Formula  Space group  System  Method  Remark  Result
α-cristobalite SiO2(101) with 4.9 single silanols per nm²  -  C atom (in CHCl3MoO2; bonded to H and 2 O) of the adsorbed product of the step O-MoCl4* + HCOOH → O-MoCl3(O2CH)* + HCl (earlier: MoCl5 binds at O-H and loses Cl as HCl), coverage 0.61 per nm²  HSE06 ΔSCF on r²SCAN+rVV10 geometries  its lab check passed, but had no case like this; the product may have lower forms; less sure, as electrons probably drifted into a level that the hole pulls down  core-level C 1s binding energy (from the vacuum level of the adsorbate-free surface, calibrated to one measured line) 295.31 eV
indium gallium zinc oxide (ZnInGaO4)  R3m  lithium incorporated on the gallium sublattice  DD-RSH-CAM  -  distance from the Li atom to its nearest neighbour, O (charge +2) 1.70 Å; displacement of the Li atom from the lattice site (charge +2) 0.74 Å; distance from the Li atom to its nearest neighbour, O (charge +1) 1.80 Å; displacement of the Li atom from the lattice site (charge +1) 0.25 Å; distance from the Li atom to its nearest neighbour, O (charge 0) 1.83 Å; displacement of the Li atom from the lattice site (charge 0) 0.31 Å
the gas-phase reaction [Mo(OH)5]2 → 2 Mo(OH)5  -  -  a collision-limit estimate on r²SCAN-D4//PBE0-D3(BJ)  not checked against measurements; a ground state's spin is unsure  log10 of an upper bound on the high-pressure rate constant in s⁻¹ (200 °C) 12.1
amorphous In-Ga-Zn-O (In:Ga:Zn = 1:3:2)  -  Zn atom (bonded to 5 O; to 4 O without the defect; 3.66 Å from the defect) at interstitial H (charge -1; as H on metal; nearest metals Zn at 1.6 Å, In at 2.1 Å, Ga at 2.4 Å, Ga at 3.1 Å and Ga at 3.2 Å)  r²SCAN  such values missed their lab check; a learned potential made the glass; usually not the lowest form at this charge; includes a lasting rearrangement of the glass  quadrupole coupling C_Q of ⁶⁷Zn 19.8 MHz; field-gradient asymmetry η 0.21
NH2- and H-passivated Si(100)-2×1 (one of each per dimer, NH2 lining one side of the row and H the other)  -  surface Si atom (bonded to 3 Si, and to Cl of the adsorbate; 1.8 Å below the adsorbate-free surface's top heavy atom) beside reacted Cl2 (split into Cl (on Si) and Cl (with no bond to the surface)), coverage 0.85 per nm²  HSE06 ΔSCF on r²SCAN+rVV10 geometries  other products may be lower  core-level Si 2p3/2 binding energy (from the vacuum level of the adsorbate-free surface, calibrated to one measured line) 104.23 eV; core-level Si 2p3/2 binding-energy shift (relative to the substrate's own line) 0.87 eV
aqueous cleavage of the Sn-O bond of Sn(CH3)(OH)2-OSn(OH)2CH3 (a cluster model of a tin-oxo resist) by oxalic acid  -  3 further explicit waters, etchant at 1 mol/L, a path on which the metal first binds the new group  ωB97M-V/SMD//B3LYP-D4  this method missed its lab check; includes the metal's uptake of water; the metal may hold too few waters; forms with a further bridge, which can be much lower, were left out  electronic energy of the reactant complex relative to the separated reactants -91.7 kJ/mol; electronic energy of the first intermediate relative to the separated reactants (with the bond whole and a new group other than water on the metal) -106.5 kJ/mol; electronic energy of the second transition state relative to the separated reactants (Sn-O forms) -87.3 kJ/mol; electronic energy of the second intermediate relative to the separated reactants (with the bond whole and a new group other than water on the metal) -141.2 kJ/mol; electronic energy of the third transition state relative to the separated reactants (2 H transfers) -108.3 kJ/mol; electronic energy of the third intermediate relative to the separated reactants (with the bond whole and a new group other than water on the metal) -143.3 kJ/mol
surface-hydroxylated (0001) α-Al2O3 (areal density of bridging OH = 15.3 nm⁻²)  -  Al atom (in C2H6Al; bonded to 2 C, and to 2 O of the surface) of the adsorbed product of the step O-SiMe3* + Al2Me6 → O-Al2Me5* + SiMe4 (earlier: SiMe3(NMe2) binds at O-H and loses NMe2 as HNMe2), coverage 0.73 per nm²  r²SCAN ΔSCF on r²SCAN+rVV10 geometries  its lab check passed, but had no case like this; the product may have lower forms  core-level Al 2p3/2 binding-energy shift (relative to the substrate's own line) -0.12 eV; initial-state part of the Al 2p3/2 shift (relative to the substrate's own line) -0.19 eV; final-state (screening) part of the Al 2p3/2 shift (relative to the substrate's own line) 0.07 eV
HF-assisted hydrolysis of the Si–O bond in the SiO2 cluster model Si(OH)3-OSi(OH)3 in aqueous solution  -  3 further explicit waters, etchant at 1 mol/L, associative path  ωB97M-V/SMD//B3LYP-D4  this method missed its lab check  Gibbs energy of the reactant complex relative to the separated reactants (25 °C) 14.3 kJ/mol; Gibbs energy of the first transition state relative to the separated reactants (Si-O forms and 2 H transfers, 25 °C) 90.3 kJ/mol; Gibbs energy of the intermediate relative to the separated reactants (adduct, 25 °C) 74.5 kJ/mol; Gibbs energy of the second transition state relative to the separated reactants (Si-O breaks and 2 H transfers, 25 °C) 88.6 kJ/mol; Gibbs energy of the product complex relative to the separated reactants (25 °C) 30.4 kJ/mol
surface reaction CH2CH(ads) + O(ads) → CH2C(ads) + OH(ads) on Ir(211)  -  -  RPBE//rev-vdW-DF2  -  activation barrier from the separately adsorbed reactants 2.00 eV
clean (0001) surface of ruthenium  -  TaCl5 adsorbed on a full inhibitor layer of aniline (bound by aniline → C6H6N* + ½ H2; 1.9 per nm²), less one molecule per cell,, 1.57 nm² cell  transition-state theory on rev-vdW-DF2//r²SCAN+rVV10  not checked against measurements; with estimated vibrations  Arrhenius activation energy of molecular desorption (400 °C) 3.48 eV; log10 of the rate constant of molecular desorption in s⁻¹ (250 °C) -15.6; log10 of the rate constant of molecular desorption in s⁻¹ (400 °C) -8.1; log10 of the rate constant of molecular desorption in s⁻¹ (550 °C) -3.3
intermediate in the aqueous cleavage of the Si-H bond of Si(OSiH3)(SiH3)2-H (a cluster model of silicon's native oxide) by water  -  3 further explicit waters, in pure water, associative path; at this point: adduct  B3LYP-D4/C-PCM  -  Si-H distance (bond to the leaving group) 1.484 Å
gaseous CH2Cl⁻  -  singlet, anion of: chloromethyl radical  ωB97X-D3(BJ)  -  harmonic wavenumber (mode 1 of 6 in ascending order) 480 cm-1; harmonic wavenumber (mode 2 of 6 in ascending order) 1043 cm-1; harmonic wavenumber (mode 3 of 6 in ascending order) 1082 cm-1; harmonic wavenumber (mode 4 of 6 in ascending order) 1406 cm-1; harmonic wavenumber (mode 5 of 6 in ascending order) 2922 cm-1; harmonic wavenumber (mode 6 of 6 in ascending order) 2984 cm-1
adsorbed Ti atom on an isolated single layer of 2D antimony in the buckled honeycomb phase  -  -  r²SCAN+rVV10  not checked against measurements  binding energy of the free neutral atom to the sheet (positive if bound) 3.29 eV
attack by H2O2, with retention of its O–O bond, that ruptures the Ge–O bond of a Ge(OH)3-OGeH3 cluster representing GeO2 in aqueous medium  -  3 further explicit waters, etchant at 1 mol/L, associative path  LC-ωPBE-D3(BJ)/SMD//B3LYP-D4  this method missed its lab check  Gibbs energy barrier at 25 °C (largest rise from the reactants or any minimum reached first) 58.9 kJ/mol; log10 of the Eyring rate per bond in s⁻¹ (25 °C, 1 mol/L of etchant) 2.5
Ruddlesden-Popper form of Ba2ZrO4  -  (001) film at +2% biaxial strain, space group P42/ncm, the ideal Ruddlesden-Popper cell's axes a ≤ b  PBEsol on r²SCAN+rVV10 geometries  this method missed its lab check  optical permittivity along a 4.47; optical permittivity along b 4.47; optical permittivity along c 4.65
gas-phase dissociative ionization e⁻ + GaMe2(CH2SiMe3) → GaMe(CH2SiMe3) + CH3⁺ + 2 e⁻  -  -  ωB97M-V//ωB97X-D3(BJ)  not checked against measurements  thermochemical threshold energy at 0 K 12.99 eV
Si-H bond cleavage in Si(GeH3)(SiH3)(OH)-H (SiGe cluster model) by aqueous HF  -  3 further explicit waters, etchant at 1 mol/L, associative path  ωB97M-V/C-PCM//B3LYP-D4  this method missed its lab check  Gibbs energy of the reactant complex relative to the separated reactants (25 °C) 25.4 kJ/mol; Gibbs energy of the first transition state relative to the separated reactants (Si-F forms and 2 H transfers, 25 °C) 65.3 kJ/mol; Gibbs energy of the intermediate relative to the separated reactants (adduct, 25 °C) 58.0 kJ/mol; Gibbs energy of the second transition state relative to the separated reactants (Si-H breaks and H transfer, 25 °C) 74.5 kJ/mol; Gibbs energy of the product complex relative to the separated reactants (25 °C) -70.9 kJ/mol
the gas-phase addition WOF4 + H2O → W(OH)2F4  -  -  PW6B95-D3(BJ)//ωB97X-D3(BJ)  not checked against measurements  reaction enthalpy at 298 K -21.5 kJ/mol
isolated neutral Kr–Re atom pair  -  lowest electronic state found, relative to the separate atoms  scalar-relativistic MP2  not checked against measurements; lacks spin-orbit coupling, which matters here  interaction energy (3 Å apart) 0.266 eV; interaction energy (3.25 Å apart) 0.110 eV; interaction energy (3.5 Å apart) 0.028 eV; interaction energy (3.75 Å apart) -0.012 eV
amorphous In-Ga-Zn-O (In:Ga:Zn = 2:1:1)  -  O atom (neighbours Ga at 1.92 Å (which has 3 O), In at 2.15 Å (5 O), In at 2.23 Å (6 O), In at 2.39 Å (6 O); 3.2 Å from the defect) at an O vacancy (charge 0; the missing O was bonded to 1 In, 1 Ga and 1 Zn; nearest metals Ga at 1.5 Å, In at 1.9 Å, Zn at 2.5 Å, Ga at 3.4 Å and Zn at 3.5 Å)  HSE06 ΔSCF on r²SCAN geometries  not checked against measurements; a learned potential made the glass  core-level O 1s binding-energy shift (relative to its element's mean in the defect-free film) -0.49 eV
an isolated pair of neutral Be and Re atoms  -  lowest electronic state found, relative to the separate atoms  scalar-relativistic r²SCAN  not checked against measurements; lacks spin-orbit coupling, which matters here  interaction energy (0.7 Å apart) 159.0 eV; interaction energy (0.8 Å apart) 95.67 eV; interaction energy (0.9 Å apart) 58.27 eV; interaction energy (1 Å apart) 36.24 eV; interaction energy (1.1 Å apart) 22.61 eV; interaction energy (1.2 Å apart) 14.10 eV
CH2C(O)O* dissociation into CH2* and CO2* on Cu(111)  -  -  optB88-vdW//rev-vdW-DF2  not checked against measurements  reaction energy (each species adsorbed separately) 0.58 eV
Pt(111)/wz-Al0.67Sc0.33N(0001)/Pt(111) heterostructure under short-circuit conditions  -  8 cation planes thick, ordered alloy with zigzag chains of the rarer cation, fcc Pt strained to fit the film, abrupt single-domain model, with Al in place of all the outermost cations at its top interface, polarized away from the top interface  TASK on r²SCAN+rVV10 geometries  not checked against measurements  out-of-plane electric field in the film (negative if it opposes the polarization) 1.3 MV/cm
reaction Ti(N(CH3)2)2Cl2* + Al(N(CH3)2)2* → Al(N(CH3)2)2Cl* + Ti(N(CH3)2)2Cl* on Al-terminated γ-TiAl(110)  -  -  rev-vdW-DF2  this method missed its lab check; close to its periodic image, so may depend on the cell's size; a lower minimum lies just before the saddle  activation barrier from the separately adsorbed reactants 0.52 eV